First-principles data

r²SCAN predicts that a freestanding 3.1-nm-thick (111)-oriented thin film of TiSi2 (titanium disilicide) [Fddd, No. 70] (thickness of 50 atomic layers, both outermost layers Si, each 0.28 Å from the subsurface Si layer as cut, lattice parameters ordered a < b < c) (remark: partly reconstructed from the ideal cut) has a N(EF) of 0.399 states/(eV atom).